DFT results

Within r²SCAN+rVV10//rev-vdW-DF2, the reaction HCO* → CO* + H* on Si-terminated C49-TiSi2(021) (axes a < c < b) (remark: not checked against measurements) is found to have a reaction energy for separately adsorbed reactants and products of -0.03 eV. Within RPBE//rev-vdW-DF2, the reaction MoI* → Mo* + I* on Mo/N-terminated β-Mo2N(001) (remark: this method puts whole depositions too far uphill) is found to have a reaction energy for separately adsorbed reactants and products of -0.03 eV. the reaction Ru(C2H5)Cp(CO)2* → RuCp(CO)2* + C2H5* on Ru(0001) was studied in rev-vdW-DF2 (remark: this method puts whole depositions too far uphill), where its reaction energy for separately adsorbed reactants and products equals -1.15 eV. The reaction N-H* + Ti(NMe2)4 → N-Ti(NMe2)3* + HNMe2 (Ti(NMe2)4 = tetrakis(dimethylamido)titanium) at a full inhibitor layer of acetylacetone (enol) (bound by Hacac + NH2* → C5H7O2* + NH3; 3.4 per nm²), less one molecule per cell, on amorphous Si3N4 with 4.3 NH2 and 4.3 NH per nm² (1.16 nm² cell) was studied in rev-vdW-DF2//r²SCAN+rVV10 (remark: not checked against measurements; its edge-sharing tetrahedra may be unusually reactive; one patch of a glass that a learned potential made; the slab has a lower form), where its reaction energy to the adsorbed products, relative to the separated reactants equals 1.86 eV and its ΔE$_{rxn}$ (separated reactants → separated products) equals 0.78 eV. Within optB88-vdW//rev-vdW-DF2, the reaction CH3CH2CH2CH3* → CH3CH2CH2CH2* + H* on Al-terminated γ-TiAl(110) (remark: not checked against measurements) is found to have a reaction energy for separately adsorbed reactants and products of 0.20 eV. The reaction Y-O + H2O → Y-OH + H-O of one molecule with one Y-O bond in amorphous Y2O3 (mean over 3 typical bonds) was studied in r²SCAN+rVV10 (remark: this method missed its lab check on reaction energies; a learned potential made the glass; the search is unsure in glasses with a metal; many such bonds gave no path; at some sites the attacked bond doesn't fully break), where its net reaction energy E$_{rxn}$ (reference: molecule in vacuum and empty glass matrix, negative values favorable) equals -0.85 eV. Within r²SCAN+rVV10, the reaction Si(nBu)(OH)3 → C4H11O3Si* + H* (by O-H scission, with the H going to the surface's N; Si(nBu)(OH)3 = butyltrihydroxysilane) on bare TiN(100) (1.16 nm² cell) (remark: not checked against measurements) is found to have a reaction energy to the adsorbed products, relative to the separated reactants of -2.06 eV. *Al(CH$_{3}$)$_{3}$Cl + *Ta(CH$_{3}$)$_{3}$Cl → *Ta(CH$_{3}$)$_{4}$Cl + *Al(CH$_{3}$)$_{2}$Cl on Al-terminated Al$_{3}$Ta(110) was studied in RPBE//rev-vdW-DF2 (remark: this method puts whole depositions too far uphill), where its reaction energy for separately adsorbed reactants and products equals 0.72 eV.